First-principles data

When an N atom (bonded to 2 C and Hf) of intact adsorbed Hf(NEtMe)4 on hydroxyl-covered monoclinic HfO2(-111) with OH densities of 2.3 nm⁻² (terminal) and 2.3 nm⁻² (bridging) (adsorbate coverage of 0.76 per nm²) is calculated with r2SCAN on r2SCAN+rVV10 geometries, the ground-state Bader charge of N is -1.29 e, the N Bader charge (core-hole state, incl. hole charge) is -1.20 e and the increase in the adsorbate's Bader electron population with the core hole (an overestimate of the charge transfer) is 0.19.

We ran r²SCAN on a Hf-for-Si substitution (HfSi) in β-Si3N4 (charge state 0) and found that its average net Bader charge of 4 nitrogen atoms at a distance of 2.0 Å from the defect centre is -2.12 e, its QTAIM charge of a single N atom 2.8 Å away from the defect centre is -2.31 e, its average net Bader charge of 3 silicon atoms at a distance of 3.0 Å from the defect centre is 3.09 e, its average net Bader charge of 2 silicon atoms at a distance of 3.1 Å from the defect centre is 3.09 e, its average net Bader charge of 3 silicon atoms at a distance of 3.2 Å from the defect centre is 3.09 e and its QTAIM charge of a single N atom 3.2 Å away from the defect centre is -2.31 e.

When an N atom (bonded to 3 C, and to Al of the surface) of intact adsorbed NMe3 on non-crystalline Al2O3 carrying 7.2 OH per nm² of surface (adsorbate coverage of 0.90 per nm²) is calculated with r2SCAN on r2SCAN+rVV10 geometries (remark: one small patch, and a learned potential made the glass; the surface is metastable, as it has a lower form), the ground-state Bader charge of N is -1.23 e, the N Bader charge (core-hole state, incl. hole charge) is -1.19 e and the increase in the adsorbate's Bader electron population with the core hole (an overestimate of the charge transfer) is 0.11.

When an N atom (bonded to 2 C, and to Al of the surface) of intact adsorbed pyridine on pristine AlN(10-10) (adsorbate coverage of 1.08 per nm²) is calculated with r2SCAN on r2SCAN+rVV10 geometries (remark: less sure, as electrons probably drifted into a level that the hole pulls down), the N Bader charge (core-hole state, incl. hole charge) is -1.30 e and the increase in the adsorbate's Bader electron population with the core hole (an overestimate of the charge transfer) is 0.31.

When a vacancy–Ge defect pair (VGa–GeGa) in wurtzite GaN (charge state -2) is calculated with r²SCAN, the QTAIM charge of a single N atom 1.2 Å away from the defect centre is -1.58 e, the QTAIM charge of a single N atom 2.1 Å away from the defect centre is -1.60 e, the QTAIM charge of a single N atom 2.6 Å away from the defect centre is -1.58 e, the QTAIM charge of a single N atom 2.7 Å away from the defect centre is -1.58 e, the average net Bader charge of 4 gallium atoms at a distance of 2.7 Å from the defect centre is 1.61 e and the average net Bader charge of 2 nitrogen atoms at a distance of 3.1 Å from the defect centre is -1.62 e.

We ran r2SCAN on r2SCAN+rVV10 geometries on an N atom (in C2H6N; bonded to 2 C, and to Si of the surface) of reacted Mo(NMe2)4 (split into C6H18MoN3 (on O) and C2H6N (on Si)) on dehydrated amorphous SiO2 with strained, exposed Si sites and 1.4 free OH/nm² (adsorbate coverage of 0.69 per nm²) (remark: one small patch, and a learned potential made the glass; the surface is metastable, as it has a lower form; other products may be lower) and found that its ground-state Bader charge of N is -1.58 e, its N Bader charge (core-hole state, incl. hole charge) is -1.33 e and its increase in the adsorbate's Bader electron population with the core hole (an overestimate of the charge transfer) is 0.15.

When one nitrogen atom captured by a single vacancy in Nb [Im-3m, #229] (N adjacent to 6 Nb) is calculated with r²SCAN, the QTAIM atomic charge q(N) is -1.70 e and the N Bader volume is 9.8 Å³.

We ran r2SCAN on r2SCAN+rVV10 geometries on an N atom (bonded to H and 2 C) of intact adsorbed pyrrole on adsorbate-free Si(100) with buckled Si-Si dimers in a p(2×2) arrangement (adsorbate coverage of 0.85 per nm²) and found that its ground-state Bader charge of N is -1.08 e, its N Bader charge (core-hole state, incl. hole charge) is -1.14 e and its increase in the adsorbate's Bader electron population with the core hole (an overestimate of the charge transfer) is 0.50.

When an N atom (in C10H31N5Ta, which has no bond to the surface; bonded to H, 2 C and Ta) of reacted Ta(NMe2)5 (turned into C10H31N5Ta (with H from the slab, with no bond to the surface)) on Ru(0001)-(1×1)-H with H in all fcc hollows (adsorbate coverage of 0.99 per nm²) is calculated with r2SCAN on r2SCAN+rVV10 geometries (remark: other products may be lower; the hole is probably overscreened in this small cell; a charge-transfer final state, so the main line may lie higher), the N Bader charge (core-hole state, incl. hole charge) is -1.21 e and the increase in the adsorbate's Bader electron population with the core hole (an overestimate of the charge transfer) is 0.57.

We ran r2SCAN on r2SCAN+rVV10 geometries on an N atom (in C6H18N3Ti; bonded to 2 C and Ti) of the adsorbed product of the step Ti(NMe2)4 → Ti(NMe2)3* + NMe2* on clean (110) surface of molybdenum (adsorbate coverage of 0.89 per nm²) (remark: the product may have lower forms) and found that its ground-state Bader charge of N is -1.26 e.

We ran r2SCAN on r2SCAN+rVV10 geometries on a surface N atom (bonded to 5 Ti, and to Co of the adsorbate; 0.1 Å below the adsorbate-free surface's top heavy atom) beside intact adsorbed CoCp(CO)2 on bare TiN(100) (coverage 0.86 per nm²) (remark: partly dissociated, with a bond stretched by over 18%) and found that its ground-state Bader charge of N is -1.70 e and its N Bader charge (core-hole state, incl. hole charge) is -1.44 e.